Compound & Space group & Case & Functional & Remark & Result \\
\hline
rhombohedral lanthanum aluminum oxide & R-3c & point defect As_{La} & DD-RSH-CAM & - & highest stable charge state 2 e; lowest stable charge state -2 e \\
HfZrO4 (hafnium zirconate) & P-1 & point defect Co_{i}, atomically ordered alloy & r2SCAN with HSE06 band edges & a lower state may be missing; a charge may not be stable; the carriers may be the host's own; a further charge may be stable & highest stable charge state 4 e \\
wurtzite CdS & P63mc & interstitial Li & DD-RSH-CAM & a lower state may be missing; this method missed its lab check & highest stable charge state 1 e; lowest stable charge state 0.00 e \\
HfSiO4 & I41/amd & Gd on Hf's site & DD-RSH-CAM & a lower state may be missing; the carriers may be the host's own; a charge may not be stable; a further charge may be stable; this method missed its lab check & highest stable charge state 1 e \\
rhombohedral Bi2Te3 & R-3m & Mn on Bi's site & HSE06 hybrid DFT & a further charge may be stable; this method missed its lab check & highest stable charge state 0.00 e; lowest stable charge state -1 e \\
tetragonal MgZnSe2 & P-4m2 & point defect S_{Se}, atomically ordered alloy & DD-RSH-CAM & a charge may not be stable; a further charge may be stable & highest stable charge state 2 e; lowest stable charge state 0.00 e \\
cubic Al8SbAs7 & F-43m & point defect Ni_{Al}, ordered alloy, 16e site, first shell of 3 As and 1 Sb atoms, mean neighbour distance 2.49 Å & r2SCAN with HSE06 band edges & this method missed its lab check & highest stable charge state 1 e; lowest stable charge state -1 e \\
tetragonal GaAlSb2 & P-4m2 & point defect Sn_{Ga}, atomically ordered alloy & DD-RSH-CAM & this method missed its lab check & highest stable charge state 1 e; lowest stable charge state 0.00 e \\